DFT results

Ti2SiC MAX phase, (10-10) surface plane / PBEsol / γ_surf 2.12 J/m^2
scheelite-type EuMoO4 / r2SCAN+U / density 6.28 g/cm3 / energy relative to competing phases -62 meV per atom / density of states at the Fermi energy 0.52 per eV per atom
orthorhombic terbium selenide (Tb2Se3) (space group Pnma) / HSE06 (remark: without spin-orbit coupling) / valence-band Nv*K* at the HSE06 level 1.2 / minimum effective mass of holes over all directions at the HSE06 level 0.32 m₀ / maximum effective mass of holes over all directions with the HSE06 hybrid functional 1.59 m₀ / HSE06 minimum direct VB1–VB2 splitting near the VBM 0.28 eV / assured Nv*K* for holes (HSE06) 1.2 / assured hole density-of-states effective mass (HSE06) 0.66 m₀
orthorhombic holmium platinum telluride (Ho5Pt2Te2) (space group Cmcm) / r²SCAN (remark: 4f moments left out) / net magnetization 0.00 Bohr magnetons per atom
orthorhombic strontium lutetium copper sulfide (SrLuCuS3) (space group Cmcm) / HSE06 / calculated VBM–CBM gap 2.24 eV
tetragonal thallium barium oxide (Tl2Ba3O6) (space group I4/mmm) / r2SCAN+rVV10 / rigidity modulus 30 GPa / Young's modulus (Y) 81 GPa
triclinic S1 Te1 Tl1 (space group P1) / derived from a search for surface states (r2SCAN+rVV10) / semilocal Eg(surface)/Eg(bulk) 100 %
tilasite (CaMg(AsO4)F) / r2SCAN+rVV10 / density 3.85 g/cm3 / energy relative to competing phases -34 meV per atom / cohesive energy per atom 5.20 eV atom⁻¹; vs experiment: density = 3.7 g/cm³ (tilasite)
As2Se2S (space group C2/m) / HSE06 / calculated VBM–CBM gap 1.11 eV; vs experiment: As2Se2S (amorphous): optical gap = 1.94 eV
orthorhombic As1 In1 Se1 (space group Pnma) / HSE06 with spin-orbit coupling / ΔEg (smallest vertical gap minus band gap, HSE06 with SOC) 0.02 eV / Eg(HSE06) − Eg(HSE06+SOC) 0.01 eV
layered LiMoO2 (space group R-3m) / r²SCAN / mean atomic volume 8.9 Å^3/atom
hexagonal WSi2 (space group P6222), (0001) surface plane / r2SCAN+rVV10 / E_vac − EF 4.26 eV; vs experiment: WSi2 (I4/mmm): work function = 4.7 eV (300 K)
monoclinic As3 Sb1 Se6 (space group P21/m) / r2SCAN+rVV10 / formation energy -0.15 eV atom⁻¹
triclinic P4 S13 V2 (space group P-1) / HSE06 / calculated smallest direct gap 2.38 eV
orthorhombic titanium aluminum boride (Ti3AlB4) (space group Pmmm) / r²SCAN / net magnetization 0.00 Bohr magnetons per atom
monoclinic Ge2 Hf1 O6 (space group C2/c) / r²SCAN / formation energy -2.42 eV atom⁻¹